First-principles data

formula; theory; remark; activation energy including any defect formation (along [1-40]) [eV]
Mg diffusion along the Σ17 (410)[001] symmetric tilt grain boundary in fcc Cu; PBEsol; the same calculation in r2SCAN missed its lab check; 2.33